Crystal	Symmetry	Case	Method	Remark	Result
ScCuSSe(100)	C2/m, monoclinic	film thickness 12.4 Å	LDA	doubtful: it includes the strain energy of another functional's geometry	surface formation energy 0.47 J/m^2
VW	-	film with its surfaces parallel to the (001) planes, ~9 Å slab cut parallel to the {110} planes of the cubic parent structure	WC	-	electronic DOS in a window of about ±0.2 eV centered on the Fermi energy 0.907 states/eV per atom
CaMnCl4	P2/m, monoclinic	two-dimensional (2D) nanosheet, 1 ML	rVV10	-	magnetization M 0.83 μ_B/atom
Ag5Al4(110)	I4/mmm, tetragonal	film thickness 12.3 Å	r²SCAN	-	computed electronic band gap 0.00 eV
TaN	I41md	(110) surface, 13.3 Å film	r²SCAN	-	EA 2.61 eV
WMoSe2Te2	Cm	-	HSE06+D3	-	computed E_g (direct) 1.478 eV
Fe4GaAl5	P4/mmm	Li substituting for Ga, 1 in 4	r²SCAN	doubtful	electronic DOS in a window of about ±0.4 eV centered on the Fermi energy 0.450 states/eV per atom; spin polarization P close to the Fermi level -30.82 %; total spin moment per cell 10.98 μ_B; maximum site-projected spin moment 2.518 μ_B
PdAuCu3	C2/c	-	TASK	-	electronic DOS in a window of about ±0.2 eV centered on the Fermi energy 0.270 states/eV per atom
LaCoPoO6	P312, trigonal	La(i) (q = 0), supercell of 27 atoms	PBEsol	-	total spin moment per cell 1 μ_B; maximum site-projected spin moment 0.170 μ_B
Ag2HgSnSe2Te2	C2, monoclinic	Cu(Ag), 1/8 substitution	HISS	-	computed width of the largest electronic gap close to E_F 0.766 eV; computed ε(lowest unoccupied) − ε(highest occupied) 0.766 eV
Fe4Pt2Pd2Ni	C2/m, monoclinic	-	PBEsol	-	wavenumber of the lowest-lying optical phonon at the Brillouin zone centre (negative if imaginary) 93.27 cm^-1
NaCuTiS3	Pnma, orthorhombic	Pt(Cu), 1/8 substitution	r²SCAN	-	a-axis lattice constant 12.91 Å; lattice parameter b 3.564 Å; c lattice constant 9.614 Å; mean dopant-site bond length (CN = 8) 2.561 Å; ΔV/V (per-atom volumes) 0.270 %
InSbTe4(100)	C2/m, monoclinic	film thickness 11.1 Å	PBEsol	-	E_vac − E_F 5.01 eV
Ni5Si	Pmmn, orthorhombic	-	HSE06	-	magnetization M 0.48 μ_B/atom
YV4Fe8	I4/mmm, tetragonal	-	r²SCAN	doubtful	electronic DOS in a window of about ±0.4 eV centered on the Fermi energy 0.730 states/eV per atom; spin polarization P close to the Fermi level -3.85 %; maximum site-projected spin moment 2.579 μ_B
V3Mo3Si2	R32, rhombohedral	-	r2SCAN+D3(BJ)	-	average volume per atom 13.4 Å³ per atom